double perovskite RuMgLa2O6, neutral O vacancy (V_O); r²SCAN; change of the net moment by a vacancy: 0.00 μB
Mn2Ni5Si (manganese nickel silicide) (#55), neutral Mn vacancy (V_Mn); r²SCAN; change of the net moment by a vacancy: -5.17 μB
Ag3SbS4 (Pmn21), neutral S vacancy; r²SCAN; change of the net moment by a vacancy: 0.00 μB
NiVO4 (C2/m), neutral O vacancy; r2SCAN+U; change of the net moment by a vacancy: 2 μB
InTi2N MAX phase, neutral N vacancy (V_N); LDA; change of the net moment by a vacancy: 0.00 μB
In3CrO6 (R-3), neutral O vacancy; r²SCAN; change of the net moment by a vacancy: 0.00 μB
cubic tricobalt tetraoxide, neutral O vacancy (V_O); r²SCAN; change of the net moment by a vacancy: 0.00 μB
Ca3Pt2Ge3 (calcium platinum germanide) (#63), neutral Pt vacancy (V_Pt); GGA-PBEsol; change of the net moment by a vacancy: 0.00 μB